{"compound": "ZnHf(SO4)3", "space_group": "R3c", "method": "DFT-r2SCAN", "average Bader volume per Zn atom [Å^3]": 8.3, "average Bader volume per Hf atom [Å^3]": 10.0, "average Bader volume per S atom [Å^3]": 3.5, "average Bader volume per O atom [Å^3]": 16.2}
{"compound": "triclinic C16H13CuIN2P", "space_group": "P-1, no. 2", "method": "r²SCAN+rVV10", "average Bader volume per N atom [Å^3]": 12.9, "average Bader volume per H atom [Å^3]": 6.6, "average Bader volume per Cu atom [Å^3]": 14.2, "average Bader volume per C atom [Å^3]": 11.4, "average Bader volume per P atom [Å^3]": 11.7, "average Bader volume per I atom [Å^3]": 53.1}
{"compound": "Ba7Al4Bi9", "space_group": "Pmmn", "method": "r²SCAN+rVV10", "average Bader volume per Ba atom [Å^3]": 31.2, "average Bader volume per Al atom [Å^3]": 13.9, "average Bader volume per Bi atom [Å^3]": 52.2}
{"compound": "orthorhombic Ca2Pd5Bi3", "space_group": "Cmc21, no. 36", "method": "DFT-r2SCAN", "average Bader volume per Ca atom [Å^3]": 14.0, "average Bader volume per Pd atom [Å^3]": 21.3, "average Bader volume per Bi atom [Å^3]": 27.2}
{"compound": "monoclinic Tl2Cd2TeO6", "space_group": "C2/m, no. 12", "method": "DFT-r2SCAN", "average Bader volume per Tl atom [Å^3]": 27.3, "average Bader volume per Cd atom [Å^3]": 14.9, "average Bader volume per Te atom [Å^3]": 8.8, "average Bader volume per O atom [Å^3]": 14.2}
{"compound": "monoclinic BaYbAgS3", "space_group": "C2/m, no. 12", "method": "DFT-r2SCAN", "average Bader volume per Ag atom [Å^3]": 20.6, "average Bader volume per Ba atom [Å^3]": 25.9, "average Bader volume per Yb atom [Å^3]": 14.9, "average Bader volume per S atom [Å^3]": 28.2}
{"compound": "orthorhombic LiNpSb2O8", "space_group": "Cmmm, no. 65", "method": "r²SCAN+U", "average Bader volume per Li atom [Å^3]": 3.2, "average Bader volume per Np atom [Å^3]": 15.1, "average Bader volume per Sb atom [Å^3]": 9.2, "average Bader volume per O atom [Å^3]": 14.2}
{"compound": "triclinic C30H22N2", "space_group": "P-1, no. 2", "method": "r²SCAN+rVV10", "average Bader volume per C atom [Å^3]": 10.8, "average Bader volume per H atom [Å^3]": 6.5, "average Bader volume per N atom [Å^3]": 10.9}
{"compound": "Li2InVF6", "space_group": "P1", "method": "r²SCAN+U", "average Bader volume per Li atom [Å^3]": 3.1, "average Bader volume per In atom [Å^3]": 27.2, "average Bader volume per V atom [Å^3]": 7.8, "average Bader volume per F atom [Å^3]": 15.7}
{"compound": "orthorhombic SrZnGa", "space_group": "Imm2, no. 44", "method": "DFT-r2SCAN", "average Bader volume per Sr atom [Å^3]": 19.7, "average Bader volume per Zn atom [Å^3]": 23.9, "average Bader volume per Ga atom [Å^3]": 26.8}
{"compound": "tetragonal Ca4Mg3Zn", "space_group": "P4/mmm, no. 123", "method": "DFT-r2SCAN", "average Bader volume per Ca atom [Å^3]": 17.6, "average Bader volume per Mg atom [Å^3]": 42.2, "average Bader volume per Zn atom [Å^3]": 38.4}
{"compound": "NpCl4", "space_group": "I41/amd", "method": "r²SCAN+U", "average Bader volume per Np atom [Å^3]": 17.8, "average Bader volume per Cl atom [Å^3]": 28.5}
{"compound": "tetragonal ScMn4Ge6", "space_group": "I-42m, no. 121", "method": "DFT-r2SCAN", "average Bader volume per Sc atom [Å^3]": 12.5, "average Bader volume per Mn atom [Å^3]": 12.2, "average Bader volume per Ge atom [Å^3]": 19.4}
{"compound": "RhPdZnSn", "space_group": "F-43m", "method": "DFT-r2SCAN", "average Bader volume per Rh atom [Å^3]": 17.7, "average Bader volume per Pd atom [Å^3]": 16.9, "average Bader volume per Zn atom [Å^3]": 11.5, "average Bader volume per Sn atom [Å^3]": 15.7}
{"compound": "trigonal PbUHfO6", "space_group": "P-31c, no. 163", "method": "DFT-r2SCAN", "average Bader volume per Pb atom [Å^3]": 22.6, "average Bader volume per U atom [Å^3]": 14.6, "average Bader volume per Hf atom [Å^3]": 10.3, "average Bader volume per O atom [Å^3]": 15.9}
{"compound": "monoclinic LiBa2B5O10", "space_group": "P21/m, no. 11", "method": "DFT-r2SCAN", "average Bader volume per Li atom [Å^3]": 2.8, "average Bader volume per Ba atom [Å^3]": 24.6, "average Bader volume per B atom [Å^3]": 1.4, "average Bader volume per O atom [Å^3]": 15.0}
{"compound": "monoclinic Rb2Cu3F8", "space_group": "C2/m, no. 12", "method": "r²SCAN+U", "average Bader volume per Rb atom [Å^3]": 26.3, "average Bader volume per Cu atom [Å^3]": 9.8, "average Bader volume per F atom [Å^3]": 15.2}
{"compound": "tetragonal InTiMoO6", "space_group": "P42nm, no. 102", "method": "r²SCAN+U", "average Bader volume per In atom [Å^3]": 11.3, "average Bader volume per Ti atom [Å^3]": 6.9, "average Bader volume per Mo atom [Å^3]": 9.4, "average Bader volume per O atom [Å^3]": 12.6}
{"compound": "hexagonal Ni3Cu", "space_group": "P63/mmc, no. 194", "method": "DFT-r2SCAN", "average Bader volume per Ni atom [Å^3]": 10.8, "average Bader volume per Cu atom [Å^3]": 10.6}
{"compound": "tetragonal Rb4Mn3Cl10", "space_group": "I4/mmm, no. 139", "method": "r²SCAN+U+rVV10", "average Bader volume per Rb atom [Å^3]": 27.8, "average Bader volume per Mn atom [Å^3]": 11.0, "average Bader volume per Cl atom [Å^3]": 30.7}
{"compound": "tetragonal Zr4CoAg", "space_group": "P4/mcc, no. 124", "method": "DFT-r2SCAN", "average Bader volume per Zr atom [Å^3]": 19.2, "average Bader volume per Co atom [Å^3]": 19.4, "average Bader volume per Ag atom [Å^3]": 23.0}
{"compound": "rhombohedral CaBiO3", "space_group": "R3, no. 146", "method": "DFT-r2SCAN", "average Bader volume per Ca atom [Å^3]": 12.2, "average Bader volume per Bi atom [Å^3]": 15.8, "average Bader volume per O atom [Å^3]": 15.6}
{"compound": "triclinic C28H22Cl2CuN6O2S2", "space_group": "P-1, no. 2", "method": "r²SCAN+rVV10", "average Bader volume per Cl atom [Å^3]": 33.3}
{"compound": "monoclinic CsCuSbSe3", "space_group": "P21/m, no. 11", "method": "r²SCAN+rVV10", "average Bader volume per Cs atom [Å^3]": 37.2, "average Bader volume per Cu atom [Å^3]": 13.6, "average Bader volume per Sb atom [Å^3]": 20.4, "average Bader volume per Se atom [Å^3]": 33.3}